Computed values

At the N12 level, the hexagonal La3Co3Sb (0001) surface (space group P6_3/m) (slab thickness = 10.6 Å) shows a density of states within about 0.2 eV of the Fermi energy of 0.908 states/eV per atom and a maximum site-projected spin moment of 0.010 μB.

According to OFR2, a neutral Lu vacancy (17-fold site) in Lu5Si3O (space group Fmmm) (36-atom cell) has a density of states within about 0.4 eV of the Fermi energy of 0.447 states/eV per atom.

At the HSEsol level, tetragonal La2Pt4AlGe3 (space group P-4m2) shows a density of states within about 0.4 eV of the Fermi energy of 0.436 states/eV per atom.

At the DFT (PBEsol) level, the orthorhombic Hf2ZrIrN (1 1 0) surface (space group Cmcm) (slab thickness = 9.3 Å) shows a theoretical bandgap of 0.00 eV.

At the r2SCAN meta-GGA level, a La dopant on an Y site (LaY) (5-fold site) in orthorhombic Y4C5 (space group Pbam) (substituted fraction x = 1/16) (remark: doubtful: the cells may differ in a second way, such as a distortion that only some of them made, so their differences needn't come from the stated change) shows an average distance from the dopant site to its 5 nearest neighbors of 2.656 Å.

At the WC level, tetragonal Sc2LiGa2 (space group P4/mbm) shows a density of states within about 0.4 eV of the Fermi energy of 0.752 states/eV per atom.

According to r2SCAN meta-GGA, a neutral vacant N site (VN) (next to 1 Hf, 2 Nb and 3 Ti) in tetragonal HfTi5Nb2N8 (space group I4/mmm) (relative to the pure elements, supercell of 32 atoms) has a formation enthalpy of 2.51 eV.

According to DFT (PBEsol), the orthorhombic TaNbMo2 (0 1 0) surface (space group Cmm2) (slab thickness = 11.4 Å) has a surface energy of 2.79 J m⁻².

At the DFT (PBEsol) level, a (0001) film of Ga2PAs (about 13 Å thick, with In for the outermost Ga) shows a mean nearest-neighbour (NN) spacing of 2.414 Å, a separation of the outermost nuclei along the surface normal of 11.27 Å and a nearest-neighbour separation between a substitutional atom and the host film of 2.530 Å.

According to HSE06 hybrid DFT, the (001) surface of YRuO3 (space group Pnma) (5.1 Å film) has a net magnetization of 0.60 μB per atom.

At the DFT (PBEsol) level, the (010) surface of HfNb3C2N2 (space group Cm) (7.7 Å film) shows a density of states within about 0.2 eV of the Fermi energy of 0.559 states/eV per atom.

According to DFT (PBEsol), the orthorhombic BaGa2Ge2 (1 0 0) surface (space group Cmcm) (slab thickness = 8.8 Å) has a surface energy of 0.73 J m⁻².

At the PBEsol+DMFT level, infinite-layer SrCuO2 (space group P4/mmm) shows a long-time d-shell moment in the paramagnet (maximum over sites) of 0.166 μB and a max. d-shell μ_inst of 0.750 μB.

At the HSE06 hybrid DFT level, the tetragonal RbCuFCl2 (1 0 0) surface (space group I4/mcm) (slab thickness = 10.9 Å) (remark: doubtful: the k-mesh, or the interpolation on it, may be too coarse) shows a density of states within about 0.2 eV of the Fermi energy of 0.170 states/eV per atom.

According to r2SCAN+rVV10, the hexagonal Zr2N2Se (10-11) surface (space group P6_3/mmc) (slab thickness = 6.1 Å) has an electron affinity χ of 4.89 eV.

According to HSE06+D3(BJ), a sheet of Ti2PSe2 (space group R-3m) (3 layers) has a work function φ of 5.35 eV.

According to r2SCAN+SOC, the (100) surface of BaPdInSn2 (space group I4mm) (4.8 Å film) (remark: doubtful) has a density of states within about 0.2 eV of the Fermi energy of 0.467 states/eV per atom.

According to r2SCAN meta-GGA, neutral antisite Pt on the Nb sublattice (PtNb) in tetragonal Nb2PtNi (space group P4/mmm) (simulation box of 32 atoms) has a density of states within about 0.4 eV of the Fermi energy of 0.711 states/eV per atom.

According to BEEF-vdW, the (010) surface of TiMo3 (space group Cmmm) (11.2 Å film) (remark: doubtful: it includes the strain energy of another functional's geometry) has a surface energy of 2.65 J m⁻².

According to DFT-LDA, a Pb dopant on a Ge site (PbGe) in γ-magnesium orthogermanate (substituted fraction x = 1/8) (remark: doubtful: it includes the strain energy of another functional's geometry) has a ΔE_sub of 3.32 eV.

According to r2SCAN meta-GGA, an Al dopant on a Sc site (AlSc) in monoclinic wolframite scandium orthoniobate (substituted fraction x = 1/4) has a ΔE_sub of 2.13 eV.

At the rVV10 level, Hf2SnSSe5 (space group Cm) (remark: without LO-TO splitting) shows an ω_max(Γ) of 284 1/cm.

According to r2SCAN meta-GGA, a Ti dopant on an In site (TiIn) in tetragonal silver indium disulfide (substituted fraction x = 1/10) has a cell spin magnetic moment of 0.995 μB and a maximum site-projected spin moment of 0.757 μB.

According to DFT (PBEsol), the rhombohedral Sc4Co2Cu (0001) surface (space group R-3m) (slab thickness = 7.0 Å) has a work function φ of 2.85 eV.